Computed values

Zn/Zr co-substituted wurtzite Al0.75Sc0.25N with cation-site fractions of 2.08% Zn and 2.08% Zr, no applied stress, one SQS realization with cell contents Al34Sc12ZrZnN48; hybrid DFT (HSE06) (remark: not checked against measurements); cell parameter a: 3.234 Å; c-axis length: 5.013 Å
monoclinic hafnium oxide, interstitial H, charge state +1, free-carrier scattering neglected, directionally averaged; PBEsol (partly with r²SCAN force constants) + T-matrix and Boltzmann transport (remark: the same calculation in r2SCAN missed its lab check on dopants that give free carriers; the defect's scattering is probably a little low; the host's anharmonic force constants fit less well than usual); critical defect concentration for a 10% drop in κL at 300 K: 2.4e+20 per cm³
the gas-phase dissociative electron attachment e⁻ + WSF2 → WSF + F⁻; B2GP-PLYP-D3(BJ)//ωB97X-D3(BJ) (remark: not checked against measurements); thermochemical threshold Eth(0 K): 2.83 eV
dissociative electron ionisation of isolated SnH(OH)3 (products: SnH(OH)2, OH⁺, 2 e⁻); B2GP-PLYP-D3(BJ)//ωB97X-D3(BJ) (remark: not checked against measurements); thermochemical threshold Eth(0 K): 16.82 eV
a shorted capacitor of polar (Pca21) Hf0.5Zr0.5O2 (111) between Ru(0001) electrodes, 6 cation planes thick, ordered alloy, hcp Ru strained to fit the film, abrupt single-domain model, polarization counted from cubic fluorite, with W in place of all the outermost cations and 1 O added for each outermost cation at its top interface, polarized toward the top interface; PBEsol on r²SCAN+rVV10 geometries (remark: not checked against measurements; the film became distorted at an interface); normal component of the electric field within the film (negative if directed against the polarisation): -2.1 MV/cm
reaction Al(C2H5)* → Al* + C2H5* on Al-terminated Al3Ta(110); harmonic transition-state theory on rev-vdW-DF2 (remark: this method missed its lab check on barriers); log10 k_fwd (s⁻¹) at 200 °C: 7.0; log10 k_fwd (s⁻¹) at 300 °C: 7.9; log10 k_fwd (s⁻¹) at 400 °C: 8.5; log₁₀(k_−1/s⁻¹), reverse step, per site with θ = 1 for each reacting adsorbate, T = 300 °C: 6.9
pseudomorphic V film on Pd(110); RPBE (remark: the same calculation in r2SCAN+rVV10 missed its lab check on wetting; the slab's magnetism may be an artefact); energy cost per atom of growing monolayer 2 from strain-free bulk metal: 0.48 eV; energy cost per atom of growing monolayer 3 from strain-free bulk metal: -0.30 eV; energy per atom for the first ML to go subsurface, under the outermost substrate layer: -0.68 eV
the reaction MoCp(CO)2(NO)* + O* → Mo(CO)2(NO)* + cyclo[CH(O)CHCHCHCH]* on Mo(110); r²SCAN+rVV10//rev-vdW-DF2 (remark: the same calculation in rev-vdW-DF2 missed its lab check; the path may rise further; only an estimate, as no saddle converged); Ea relative to separately adsorbed reactants: 5.23 eV
In-Ga-Zn oxide (amorphous, 4:2:3 metal atomic ratio), O atom (bonded to 3 In and 1 Ga at 1.99 to 2.21 Å), quenched, defect-free, sample ID 4; LAK on r²SCAN geometries (remark: such values missed their lab check; a learned potential made the glass); ¹⁷O QCC (C_Q): 1.94 MHz
tetragonal polymorph of Hf0.5Zr0.5O2 (P42/nmc) with 12.5% of its cation sites taken by Sc and 12.5% by Ta, no applied stress, one SQS realization with cell contents Hf12Zr12Sc4Ta4O64; r²SCAN+rVV10 (remark: not checked against measurements); arithmetic mean of the Voigt and Reuss bulk moduli: 152 GPa; Hill shear modulus, GH: 51 GPa
reaction NHNH* → 2 NH* on Mo/N-terminated β-Mo2N(001); RPBE//rev-vdW-DF2 (remark: not checked against measurements); energy change of the surface reaction, each species adsorbed on its own: -1.29 eV
the reaction SiH2F* → SiH2* + F* on Si-terminated hexagonal MoSi2(10-11); harmonic transition-state theory on RPBE//rev-vdW-DF2 (remark: the surface itself rearranges; a pose with a barely broken bond is lower; further bonds break past the saddle); log10 k_fwd (s⁻¹) at 200 °C: 11.5; log10 k_fwd (s⁻¹) at 300 °C: 11.6; log10 k_fwd (s⁻¹) at 400 °C: 11.8